{"formula": "Ag3LiY2Ba2", "sg": "I4mm", "case": "-1.5% [001] uniaxial strain", "xc": "MACE-MPA-0 (machine-learned potential)", "atomic volume [Å³/atom]": 29.4}